DFT results

When a C vacancy with added 3 H near the interface of nitrided SiO2 on the polar faces of 4H-SiC (3.8 Å into the 4H-SiC from interface 1, the Si face, (0001), of 4H-SiC against nitrided SiO2) is calculated with HISS (remark: one site in one model; one charge is only metastable; the same calculation in HSE06 missed its lab check), the transition level above valence band of 4H-SiC (+2/+1) is -0.78 eV.